First-principles data

- Cs2KInBr4 (I4/mmm): HSE06 GH 5.92 GPa, VRH Young's modulus 15.36 GPa, elastic stiffness c11 28.60 GPa, elastic stiffness c12 4.96 GPa, elastic stiffness c13 4.74 GPa, elastic stiffness c33 28.43 GPa